{"formula": "monoclinic MgGeO3(001)", "sg": "C2/m", "case": "18.7 Å thick film", "xc": "LDA", "ionization potential [eV]": 6.56}
{"formula": "rucklidgeite (PbBi2Te4)", "case": "sheet, 2L", "xc": "rev-vdW-DF2", "ionization potential [eV]": 5.21}
{"formula": "rhombohedral Zn2PI", "sg": "R3m", "case": "sheet, 4L", "xc": "r2SCAN+D3(BJ)", "remark": "doubtful", "ionization potential [eV]": 3.98}
{"formula": "chalcopyrite BeSnAs2", "sg": "I-42d", "case": "(110) surface, 11.9 Å film", "xc": "PBEsol+D3(BJ)", "ionization potential [eV]": 4.91}
{"formula": "LiSbSe2", "case": "sheet, under +1% of biaxial strain in its plane", "xc": "PBE+D3", "ionization potential [eV]": 4.88}
{"formula": "WMoSe4", "sg": "C2/m", "case": "sheet, 2 layers", "xc": "LDA", "ionization potential [eV]": 5.43}
{"formula": "trigonal ordered CuIn0.5Al0.5O2(10-10)", "sg": "P-3m1", "case": "13.5 Å thick film", "xc": "PBE", "ionization potential [eV]": 4.89}
{"formula": "orthorhombic ordered Sc0.5Ga0.5N(010)", "sg": "Pmmn", "case": "9.0 Å thick film", "xc": "PBEsol", "ionization potential [eV]": 4.27}
{"formula": "rhombohedral ordered Ga0.6Al0.4Sb(11-20)", "sg": "R3m", "case": "4.4 Å thick film", "xc": "PBE", "ionization potential [eV]": 4.94}
{"formula": "BN", "case": "Ge substituting for N in a sheet, 1 in 16", "xc": "optB86b-vdW", "ionization potential [eV]": 5.34}
{"formula": "tetragonal scandium aluminum nitride Sc2AlN3(001)", "sg": "I4/mmm", "case": "19.6 Å thick film", "xc": "RPBE", "ionization potential [eV]": 2.70}
{"formula": "wurtzite InAs(10-10)", "sg": "P63mc", "case": "18.7 Å thick film", "xc": "PBE0+D3(BJ)", "ionization potential [eV]": 5.54, "measured": "InAs (F-43m): ionisation energy 5.42 eV"}